Hg2Cd3MgS6 (space group #156), +1.6% uniaxial strain along [11-20] by DFT-r2SCAN => lowest optical phonon at the zone centre (negative if imaginary) 20.15 cm⁻¹